With DFT (r2SCAN), we obtain for a thallium atom occupying a lead lattice site (TlPb) in PbTiO3 (R3m, #160) a full width at half-maximum (FWHM) of the defect-related PL band at 300 K of 0.50 eV and a defect Huang-Rhys factor S of 13.8. With DFT (PBE), we obtain for NaBaBO3 (C2/m) a mass per unit volume of 4.35 g/cm^3 and an E_coh per atom of 5.61 eV atom⁻¹. Calculations on NaNbO(SeO3)2 (Cmc21, #36) with r2SCAN+rVV10 yield a ΔH_f of -1.7 eV atom⁻¹. Calculations on OV⁰ with C at a back site in 3C-SiC strained by (−1%, −1%, 0%) with ΔSCF r2SCAN yield a ZPL energy of 1.172 eV.